Calculated properties

According to LAK on r2SCAN geometries, an O atom (bonded to 1 In, 1 Ga and 1 Zn; 3.00 Å from the defect) at an O vacancy (charge +2; the missing O was bonded to 1 In, 1 Ga and 2 Zn; nearest metals In at 2.3 Å, Zn at 2.4 Å, Zn at 2.5 Å, Ga at 2.8 Å and Zn at 3.4 Å) in reduced-density amorphous InGaZnO4 (ρ = 5.24 g cm⁻³) (remark: such values missed their lab check; a learned potential made the glass) has a C_Q (e²qQ/h) of ¹⁷O of 5.37 MHz. At the PBEsol on rescaled r2SCAN geometries level, interstitial Br diffusion in hexagonal ruthenium metal (P6_3/mmc) (remark: not checked against measurements; the small cell strains the interstitial, raising its energy; the small cell strains the saddle, raising its energy) shows a classical energy barrier to three-dimensional migration (no ZPE) of 0.97 eV and a 3D diffusion barrier with r2SCAN zero-point correction of 0.94 eV.